## MnCoCaGe₂ (I4̄m2), (100) surface plane, 3.9 Å film
PBEsol results
density of electronic states g(E) within roughly 0.2 eV on either side of the Fermi level: 0.727 states/eV per atom
spin polarisation in the vicinity of the Fermi level: -11.52 %
largest local magnetic moment (spin contribution): 3.267 μB

## InNbO4 (C2/m), (110) surface, 11.1 Å film
HSE06 results
calculated VBM–CBM gap: 5.0 eV

## In₃CuPd₁₂ (P4/mmm), Cd substitutional on In (CdIn) (site 1 of 2), 1 in 6
r2SCAN-L results
density of electronic states g(E) within roughly 0.4 eV on either side of the Fermi level: 0.815 states/eV per atom

## SnGe₂Se₂Te (P3m1)
HSE06 results
calculated maximum gap around the Fermi energy: 0.510 eV
calculated electronic gap between occupied and empty levels: 0.510 eV

## Zn₂Au₃Cu₃Y₈ (I4/mmm)
PBEsol results
density of electronic states g(E) within roughly 0.4 eV on either side of the Fermi level: 0.716 states/eV per atom
shear modulus (VRH average): 37.60 GPa
modulus of elasticity (Hill average): 97.89 GPa
highest Γ-point phonon frequency of the simulation cell: 176.6 cm^-1
excess enthalpy over a mechanical mixture of P4/mmm Y₄Au₃Zn and P4/mmm Y₄Cu₃Zn: 0.276 meV atom⁻¹
Voigt-Reuss-Hill Poisson ratio ν_VRH: 0.302

## Ir₃Sc₃Ge₂Si (P31m), neutral Ir-site vacancy (VIr), 27-atom cell
HSE06 results
density of electronic states g(E) within roughly 0.4 eV on either side of the Fermi level: 0.302 states/eV per atom

## SnSbTe3 (P21/m), Si substituting for Sb, 1 in 8
PET-OMAD-S (machine-learned potential) results
remark: doubtful: it includes the strain energy of another functional's geometry
energy of substitution: 0.5 eV

## Ga₃InIr₄La₂ (P4̄m2), Ru substitutional on Ir (RuIr) (site 1 of 3), 12.5% Ru
r2SCAN results
unit-cell parameter a: 4.356 Å
length of lattice vector c: 10.37 Å
⟨dNN⟩ (dopant site, 4-fold coordination): 2.476 Å
per-atom volume change ΔV/V0: 0.185 %

## Ta₂NiSe₆ (C2/m), 2D form, 2 layers
HSE06+D3(BJ) results
calculated VBM–CBM gap: 0.0 eV

## Co₂Sc₂Si (Immm), (100) surface plane, 3.8 Å film
HSE06 results
calculated VBM–CBM gap: 0.0 eV

## TaSe2 (P-6m2), C substituting for Se (site 1 of 4), 1 in 32
r2SCAN+D3(BJ) results
remark: doubtful: the cells may differ in a second way, such as a distortion that only some of them made, so their differences needn't come from the stated change
energy of substitution: 2.3 eV

## AlGa₂Hf₂ (Fdd2), (100) surface plane, 7.0 Å film
HSE03 results
workfunction: 4.0 eV

## Ti3SnO8 (P2)
HSE06 results
density ρ: 5.109 g/cm^3
nearest-neighbor distance averaged over all atoms: 1.894 Å
average distance from Ti to its 6 nearest neighbors: 1.973 Å
average distance from Sn to its 6 nearest neighbors: 2.056 Å

## Sn₂Au (C2/c), (001) surface plane, 8.6 Å film
HSE06 results
density of electronic states g(E) within roughly 0.2 eV on either side of the Fermi level: 0.452 states/eV per atom

## BiSn₅Mg₆ (Immm)
PET-OMat-S (machine-learned potential) results
remark: without LO-TO splitting
highest optical phonon frequency at Γ: 179 cm^-1

## half-Heusler TiNiGe (F-43m), (110) surface, 7.9 Å film
r2SCAN results
nearest-neighbor distance averaged over all atoms: 2.363 Å
film thickness t from the outermost nuclear positions: 5.928 Å
closest atom–atom distance: 2.348 Å

## Sc₃AsS₂ (P3̄m1), Sb substitutional on As (SbAs), 1 in 4
PBEsol results
density of electronic states g(E) within roughly 0.4 eV on either side of the Fermi level: 0.430 states/eV per atom

## Fe₅O₈ (C2/m), (100) surface plane, 4.8 Å film
HSE12s results
net magnetic moment μ: 1.1 μB/atom

## V₂NiS₄ (C2/m)
LDA results
remark: doubtful: it includes the strain energy of another functional's geometry
heat of formation: -1.1 eV per atom

## CuBaSe₂ (P4/nmm)
r2SCAN results
density of electronic states g(E) within roughly 0.2 eV on either side of the Fermi level: 0.352 states/eV per atom

## MnSrP (P4/nmm), neutral P antisite on the Mn site (PMn), 24-atom cell, from the pure elements
PBEsol results
remark: doubtful
ΔEf: 2.1 eV

## NiNa₂KO₂ (I4/mmm), neutral K-site vacancy (VK), 30-atom cell, from the pure elements
r2SCAN+rVV10 results
remark: doubtful: the cells may be in different spin or electronic states, so their differences needn't come from the stated change
ΔEf: 0.1 eV

## SrGeN₂ (I4̄2d)
r2SCAN results
average electron effective mass: 0.30 m0

## LaCrCl5F (I4mm)
optPBE-vdW results
volume per atom: 31 A^3/atom